Calculations on thortveitite-type In2Ge2O7 (C2/m) with GGA-PBEsol yield a formation energy from the elements of -1.68 eV atom⁻¹. With r²SCAN, we obtain for tetragonal Cd2SSe (P-4m2, #115) (biaxial ε_∥ = +3%, (110) plane) a theoretical E_g of 1.05 eV.